At the RPBE level, an O vacancy near the SiO2/Si0.75Ge0.25(001) interface, Si0.75Ge0.25 coherently strained to Si (2.0 Å into the amorphous SiO2 from interface 1, total charge 0, reaction: Si-Si + NH3 → Si-NH2 + H-Si) (remark: one path at one site in one model; an end point may not be fully relaxed; may include a change elsewhere in the stack; more than one step, with one saddle converged; not checked against measurements) shows a ΔETS vs. neutral site + NH3(g) of 1.81 eV.